Computed values

[r2SCAN meta-GGA] Hg5SeS4 (space group R3m), (11-20) surface plane: VBM depth below vacuum = 5.7 eV
[HISS] Cu7AsS6 (space group P213): HISS-predicted energy gap = 1.30 eV, theoretical excess of the smallest direct bandgap over the fundamental bandgap at the HISS level = 0.00 eV
[DFT (PBEsol)] Sc5SiTe5 (space group C2/m): formation energy = -1.2 eV per atom
[the study of a defect (r2SCAN, against HSE06's band edges)] Al2SnO5 (space group Cmcm), Pt on Al's site: E_f(defect) at EF = (EV + EC)/2 for the most favorable chemical potentials = 1.15 eV